Calculated properties

| formula | symmetry | method | result |
|---|---|---|---|
| pyrochlore Cd$_{2}$Ta$_{2}$O$_{7}$ | - | r2SCAN meta-GGA | shear modulus 94 GPa; Young's modulus 239 GPa |
| tetragonal RbNbO$_{3}$ | P4mm | HSE06 hybrid DFT | calculated band gap 2.87 eV |